Computed values

Q: What does DFT-HSE06 give for Se$_{\mathrm{O}}$ in monoclinic HfO$_2$ (#14) (O site, CN = 4 (Hf), d$_{avg}$ = 2.20 Å, M = 0 μB (q = +6), 1 μB (q = +5), metastable at q = +6) (remark: it has rearranged away from the named sites; one charge is never the lowest (negative U); an unsure charge correction; such energies were too low in their lab check)?
A: The vertical luminescence energy for conduction-band electron capture, initial defect charge +6 is 1.95 eV.